## tetragonal calcium dysprosium oxide Ca4DyO5 (space group I4/m)
r2SCAN results
smallest principal plasma frequency ħω_p: 3.60 eV
ratio of the second-largest to the largest principal plasma energy: 0.92
flat-surface absorptance averaged over the solar spectrum: 47 %
visible light transmittance of a film 10 nm thick: 97 %
−ε1/ε2 at 633 nm: 0.95
reflectance R at λ = 633 nm: 47 %